First-principles data

Crystal & System & Method & Remark & E$_B$(O 1s) (adsorbate-free surface E$_{vac}$ = 0, calibrated to one experimental line) [eV] & O 1s binding energy shift relative to the substrate peak [eV] & O 1s initial-state shift vs. the substrate line [eV] & Core-hole screening contribution to the O 1s BE shift relative to the substrate signal [eV] \\
\hline
α-cristobalite SiO2(101) with 4.9 single silanols per nm² & surface O atom (bonded to H and Si, and to Zr of the adsorbate; 0.3 Å below the adsorbate-free surface's top heavy atom) beside intact adsorbed ZrCl4, coverage 0.61 per nm² & r²SCAN ΔSCF on r²SCAN+rVV10 geometries & its lab check passed, but had no case like this & 538.91 & 0.94 & 0.89 & 0.05 \\